## Ag2MnZrSe4 in Fmm2
optPBE-vdW results
formation energy: -0.56 eV/atom

## Ti<sub>6</sub>Mo<sub>2</sub>CuNi<sub>3</sub> in #107
EAM (force field) results
remark: doubtful: the cell and its end members may not have kept one structure
energy of mixing from Ti3MoCu2 and Ti3MoNi2 in the P4/mmm structure: 0.413 meV/atom

## K<sub>2</sub>ZrTeO<sub>6</sub> in #225
LDA+U results
remark: without LO-TO splitting
highest zone-center phonon frequency: 848 cm-1

## KIrF<sub>6</sub> in #166
DFT (r2SCAN) results
lattice constant a: 7.567 Å
lattice constant c: 7.266 Å
density: 4.774 g/cm³
mean distance to the nearest neighbour: 2.007 Å